{"compound": "amorphous InGaZnO4 (quenching rate = 270 K/ps) containing one interstitial O2 molecule", "system": "charge -1, as a superoxide ion, with O bonded to Ga at 2.14 Å, In at 2.47 Å, and O bonded to In at 2.51 Å", "method": "r2SCAN", "remark": "a learned potential made the glass", "O-O bond length [Å]": 1.326, "highest harmonic wavenumber of the defect's atoms, with the host held [cm-1]": 1166, "mean Bader charge of that O [e]": -0.40}
{"compound": "a shorted capacitor of tetragonal (P4mm) KNbO3 (001) between Ag(001) electrodes", "system": "16 cation planes thick, ending in NbO2 below and KO above, fcc Ag strained to fit the film, abrupt single-domain model, polarized toward the top interface, planes counted from the interface that the polarization points away from", "method": "r²SCAN+rVV10", "remark": "not checked against measurements", "density of states at the Fermi level in cation plane 13 [per eV per cation]": 0.00011, "density of states at the Fermi level in cation plane 14 [per eV per cation]": 2.4e-05, "density of states at the Fermi level in cation plane 15 [per eV per cation]": 0.0024, "density of states at the Fermi level in cation plane 16 [per eV per cation]": 0.012}